When Sr2LuNbO6 (strontium lutetium niobium oxide) [I4/m, tetragonal] is calculated with r2SCAN meta-GGA, the density is 6.49 g/cm³, the energy above competing phases is 10 meV/atom and the cohesive energy is 6.53 eV/atom. When BeAl2TiO6 [P21] is calculated with r2SCAN meta-GGA, the density is 3.89 g/cm³, the energy above competing phases is 42 meV/atom and the cohesive energy is 6.49 eV/atom. When the Ti-Zn-Ga compound Ti5ZnGa2 [I4/mcm, tetragonal] is calculated with r2SCAN meta-GGA, the density is 5.73 g/cm³, the energy above competing phases is 7 meV/atom, the cohesive energy is 4.22 eV/atom and the states at Fermi level is 0.66 per eV per atom. We ran r2SCAN meta-GGA on Ca2Pt2SnSi (calcium platinum tin silicide) [P21, monoclinic] and found that its density is 7.18 g/cm³, its energy above competing phases is 95 meV/atom, its cohesive energy is 4.85 eV/atom and its states at Fermi level is 0.21 per eV per atom.